DFT results

CuMoO4 in Cmcm, #63 by HSE03 => calculated band gap 3.2 eV